Task: estimate the result of a mean-field microkinetic model on optB88-vdW//rev-vdW-DF2 (worse than guessing on published processes) for thermal ALD of TiSi2 on Si/Ti-terminated C54-TiSi2(131) (axes a < b < c) from Ti(N(CH3)2)3Cp, then SiH2Cl2 (doses: 10 Pa for 2 s then 100 Pa for 10 s, with 5 s purges) (remark: this model missed its lab check; the precursor already loosens a ligand as it lands; the model has no sink for the precursor's carbon, so any that stays limits growth; saturation is unsure, as dense layers rebuild the surface; no growth of TiSi2, with solid SiC favoured; that may be false, as this functional puts deposition too far uphill).
Answer: net Si growth per cycle (100 °C) 0.00 atoms/nm², net Ti growth per cycle (100 °C) 0.00 atoms/nm², net Si growth per cycle (200 °C) 0.00 atoms/nm², net Ti growth per cycle (200 °C) 0.00 atoms/nm², net Si growth per cycle (300 °C) 0.00 atoms/nm² and net Ti growth per cycle (300 °C) 0.00 atoms/nm²

Q: What does a mean-field microkinetic model on rev-vdW-DF2 (worse than guessing on published processes) give for thermal atomic layer deposition of ZrSi2 on Si-terminated ZrSi2(021) (cell setting c < a < b) using ZrF4 followed by Si3H8 (doses: 10 Pa for 2 s then 100 Pa for 10 s, with 5 s purges) (remark: this model missed its lab check; some by-products' volatility is assumed; no growth of ZrSi2; that may be false, as this functional puts deposition too far uphill; growth may be false, as a reactant would probably just condense)?
A: The net Si growth per cycle (100 °C) is 0.00 atoms/nm², the net Zr growth per cycle (100 °C) is 0.00 atoms/nm², the net Si growth per cycle (200 °C) is 0.00 atoms/nm² and the net Zr growth per cycle (200 °C) is 0.00 atoms/nm².